DFT results

At the DD-r2SCAN level, the vacancy-Si pair (V_Ga–Si_In) in CuAu-type InGaAs2 (ordered alloy, lowest-energy configuration for each charge state) (remark: not checked against measurements) shows a relaxation volume (charge 0) of -25.7 Å³, a slope of the formation energy with tensile biaxial strain in the (001) plane (charge 0) of 63 meV/%, a slope of the formation energy with tensile strain under uniaxial stress along [100] of the tetragonal cell (charge 0, minimum over orientations) of 24 meV/% and a slope of the formation energy with tensile strain under uniaxial stress along [100] of the tetragonal cell (charge 0, maximum over orientations) of 37 meV/%.

According to r2SCAN, the vacancy-Si pair (V_Sn–Si_Sn) in cassiterite (tin dioxide) (minimum-energy geometry along the jump path) (remark: a rival form or path lies close; an unsure charge correction; not checked against measurements) has a relaxation volume (charge -4, Fermi level at the valence band top) of -3.7 Å³ and a relaxation volume (charge -4, Fermi level at the conduction band bottom) of -38.0 Å³.

According to HSE06, the H-vacancy pair (H_i–V_O) in anatase (titanium dioxide) (most stable geometry for each charge state) (remark: the pair may not be bound; not checked against measurements) has a relaxation volume (charge +3, Fermi level at the valence band top) of 11.9 Å³, a relaxation volume (charge +3, Fermi level at the conduction band bottom) of 11.2 Å³, a slope of the formation energy with tensile biaxial strain in the (001) plane (charge +3, Fermi level at the valence band top) of -96 meV/%, a slope of the formation energy with tensile strain under uniaxial stress along [100] (charge +3, Fermi level at the valence band top, minimum over orientations) of -104 meV/% and a slope of the formation energy with tensile strain under uniaxial stress along [100] (charge +3, Fermi level at the valence band top, maximum over orientations) of 28 meV/%.

According to r2SCAN, an In-vacancy complex (V_Ru–In_Ru) in hcp ruthenium (minimum-energy geometry along the jump path) (remark: a rival form or path lies close; the same calculation in PBEsol missed its lab check) has a relaxation volume of 1.7 Å³.

At the r2SCAN level, a Zr atom occupying a Ni lattice site in B31 nickel monosilicide (remark: not checked against measurements) shows a relaxation volume of 16.6 Å³, a slope of the formation energy with tensile biaxial strain in the (001) plane of -167 meV/% and a slope of the formation energy with tensile strain under uniaxial stress along [100] of -55 meV/%.

According to RPBE, Ni on Ti's site next to a vacancy of Ti in C54 TiSi2 in Fddd (in the lowest form on its migration path) (remark: not checked against measurements) has a relaxation volume of -9.5 Å³.

At the PBEsol level, interstitial F in Mo in Im-3m (in the lowest form on its migration path) (remark: this method missed its lab check) shows a relaxation volume of 11.3 Å³.

At the DD-r2SCAN level, P on Ge's site next to a vacancy of Si in zinc-blende SiGe in F-43m (an ordered alloy, in its lowest form at each charge) (remark: not checked against measurements) shows a relaxation volume (charge 0) of -16.7 Å³, a slope of the formation energy with tensile biaxial strain in the (001) plane (charge 0, minimum over orientations) of 77 meV/%, a slope of the formation energy with tensile biaxial strain in the (001) plane (charge 0, maximum over orientations) of 198 meV/%, a slope of the formation energy with tensile strain under uniaxial stress along [110] (charge 0, minimum over orientations) of -3 meV/% and a slope of the formation energy with tensile strain under uniaxial stress along [110] (charge 0, maximum over orientations) of 194 meV/%.

At the r2SCAN level, the H-C pair (H_i–C_O) in α-quartz silica in P3_221 (most stable geometry for each charge state) (remark: not checked against measurements) shows a relaxation volume (charge +1, Fermi level at the valence band top) of 4.0 Å³, a relaxation volume (charge +1, Fermi level at the conduction band bottom) of 18.9 Å³, a slope of the formation energy with tensile biaxial strain in the (001) plane (charge +1, Fermi level at the valence band top) of -13 meV/%, a slope of the formation energy with tensile strain under uniaxial stress along [100] (charge +1, Fermi level at the valence band top, minimum over orientations) of -27 meV/% and a slope of the formation energy with tensile strain under uniaxial stress along [100] (charge +1, Fermi level at the valence band top, maximum over orientations) of 13 meV/%.

According to HSEsol, Si on Ga's site next to interstitial O in InGaZnO4 in P2/m (with its cations ordered, in its lowest form at each charge) (remark: the pair may not be bound; not checked against measurements) has a relaxation volume (charge +2, Fermi level at the valence band top) of 10.0 Å³ and a relaxation volume (charge +2, Fermi level at the conduction band bottom) of 17.3 Å³.

According to PBEsol, a Li atom occupying a Co lattice site in B20 cobalt monosilicide (remark: not checked against measurements) has a relaxation volume of 1.9 Å³, a slope of the formation energy with tensile biaxial strain in the (001) plane of -35 meV/% and a slope of the formation energy with tensile strain under uniaxial stress along [100] of -13 meV/%.

According to r2SCAN, Cl in an interstitial position in cubic indium oxide (minimum-energy geometry along the jump path) (remark: a rival form or path lies close; not checked against measurements) has a relaxation volume (charge +1, Fermi level at the valence band top) of 20.6 Å³ and a relaxation volume (charge +1, Fermi level at the conduction band bottom) of 26.0 Å³.

According to PBEsol, P on Al's site in Al in Fm-3m (remark: this method missed its lab check) has a relaxation volume of -2.6 Å³, a slope of the formation energy with tensile biaxial strain in the (111) plane of 15 meV/% and a slope of the formation energy with tensile strain under uniaxial stress along [100] of 4 meV/%.

At the DD-r2SCAN level, an As atom occupying a Ga lattice site in monoclinic gallium oxide (most stable geometry for each charge state) (remark: not checked against measurements) shows a relaxation volume (charge +2, Fermi level at the valence band top) of 1.0 Å³, a relaxation volume (charge +2, Fermi level at the conduction band bottom) of 15.3 Å³, a slope of the formation energy with tensile biaxial strain in the (001) plane (charge +2, Fermi level at the valence band top) of -3 meV/% and a slope of the formation energy with tensile strain under uniaxial stress along [100] (charge +2, Fermi level at the valence band top) of -10 meV/%.

At the HSE06 level, the Li-B pair (Li_Al–B_Al) in 2H-aluminum nitride (most stable geometry for each charge state) (remark: not checked against measurements) shows a relaxation volume (charge -2, Fermi level at the valence band top) of -6.2 Å³, a relaxation volume (charge -2, Fermi level at the conduction band bottom) of -20.1 Å³, a slope of the formation energy with tensile biaxial strain in the (001) plane (charge -2, Fermi level at the valence band top) of -126 meV/%, a slope of the formation energy with tensile strain under uniaxial stress along [100] (charge -2, Fermi level at the valence band top, minimum over orientations) of -70 meV/% and a slope of the formation energy with tensile strain under uniaxial stress along [100] (charge -2, Fermi level at the valence band top, maximum over orientations) of -27 meV/%.

At the r2SCAN (VASP) level, Bi on P's site at the intrinsic stacking fault on (111) in InP in F-43m (charge 0) shows a relaxation volume (far from the fault) of 19.2 Å³.

At the PBEsol level, interstitial Na in zinc-blende GaP in F-43m (in the lowest form on its migration path) (remark: a rival form or path lies close; not checked against measurements) shows a relaxation volume (charge +1, Fermi level at the valence band top) of 15.8 Å³ and a relaxation volume (charge +1, Fermi level at the conduction band bottom) of 12.4 Å³.

At the r2SCAN level, P on Ru's site in RuAl in Pm-3m shows a relaxation volume (216-site supercell) of 2.2 Å³, a distance from the defect atom to the nearest Al atom of 2.49 Å, a displacement of the P defect atom from the center of its site of 0.34 Å and a Bader charge of the P defect atom of -1.22 e.

According to PBEsol, a Zr atom occupying an Al lattice site in B2 nickel monoaluminide in Pm-3m (remark: not checked against measurements) has a relaxation volume of 9.8 Å³, a slope of the formation energy with tensile biaxial strain in the (001) plane of -73 meV/% and a slope of the formation energy with tensile strain under uniaxial stress along [100] of -22 meV/%.

At the r2SCAN level, the Zr self-interstitial in Zr3Al in Pm-3m (remark: a host atom left its site as it relaxed) shows a relaxation volume (216-site supercell) of 36.3 Å³ and a distance from the defect atom to the nearest Al atom of 3.04 Å.

At the r2SCAN level, diffusion of interstitial N in vanadium (V) in Im-3m (at the highest-energy saddle point for 3D diffusion, N coordinated by 4 V) (remark: run without spin, though r2SCAN would give the crystal moments; rough, from a coarse k-mesh) shows a relaxation volume of 7.1 Å³.

According to DD-r2SCAN, a N atom occupying an O lattice site in wurtzite zinc oxide in P6_3mc (most stable geometry for each charge state) (remark: not checked against measurements) has a relaxation volume (charge 0) of 1.2 Å³, a slope of the formation energy with tensile biaxial strain in the (001) plane (charge 0) of -45 meV/%, a slope of the formation energy with tensile strain under uniaxial stress along [100] (charge 0, minimum over orientations) of -21 meV/% and a slope of the formation energy with tensile strain under uniaxial stress along [100] (charge 0, maximum over orientations) of -8 meV/%.

At the RPBE level, a single vacancy in rhodium (Rh) in Fm-3m (minimum-energy geometry along the jump path) (remark: the same calculation in PBEsol missed its lab check) shows a relaxation volume of -4.9 Å³.

According to DD-r2SCAN, the H-vacancy pair (H_i–V_O) in HZO (HfZrO4) in Pc (ordered alloy, lowest-energy configuration for each charge state) (remark: not checked against measurements) has a relaxation volume (charge -1, Fermi level at the valence band top) of 0.9 Å³, a relaxation volume (charge -1, Fermi level at the conduction band bottom) of -1.3 Å³, a slope of the formation energy with tensile biaxial strain in the (001) plane (charge -1, Fermi level at the valence band top) of -56 meV/% and a slope of the formation energy with tensile strain under uniaxial stress along [100] (charge -1, Fermi level at the valence band top) of 7 meV/%.